Simulation summary

Formula & Symmetry & System & lab value & Theory & Remark & Result \\
\hline
VNiSi & F-43m, #216 & - & - & PET-OMat-S (machine-learned potential) & - & ΔH$_f$ -0.36 eV/atom \\
FeCo$_2$O$_4$ & Fd-3m, #227 & - & - & PET-OMat-S (machine-learned potential) & - & Hill-averaged shear modulus G$_H$ 72.23 GPa; modulus of elasticity (Hill average) 193.6 GPa; C$_{11}$ 261.6 GPa; C$_{12}$ 172.5 GPa; C$_{44}$ 99.88 GPa; maximum phonon frequency at Γ (simulation cell) 1051 1/cm \\
In$_5$AlP$_6$ & Pm, #6 & - & - & optB88-vdW & - & m$_h$* (harmonic average over directions) 0.161 mₑ \\
InGaZnO$_4$ & R3m, #160 & zinc-site antimony (Sb$_{\mathrm{Zn}}$), 1 in every 4 substituted & undoped InGaZnO4 (R-3m): band gap 3.5 eV (single crystal) & PBEsol+D3(BJ) & - & calculated widest band gap in the vicinity of the Fermi level 0.744 eV; calculated E$_{LUMO}$ − E$_{HOMO}$ 0.000 eV \\
Ga$_5$AlN$_6$ & P3m1, #156 & neutral nitrogen vacancy defect (Vac$_{\mathrm{N}}$) (site 4 of 6), 48-atom cell, chemical potentials of the pure elements & - & DFT (PBEsol) & doubtful & E$_f$ 3.67 eV \\
TaV$_2$C$_3$ & Immm, #71 & - & - & PET-MAD-S 1.6 (machine-learned potential) & - & bulk modulus 238 GPa \\
Ge$_3$Sb$_2$Se$_6$ & Cm, #8 & antimony-site tin (Sn$_{\mathrm{Sb}}$) (site 1 of 2), 1 in every 6 substituted & - & DFT (LDA) & - & DOS within ~0.4 eV of E$_F$ 0.153 states/eV per atom \\
IrCoGeSi(100) surface & P2$_1$, #4 & thickness t = 9.3 Å & - & DFT (r2SCAN) & - & workfunction 4.64 eV \\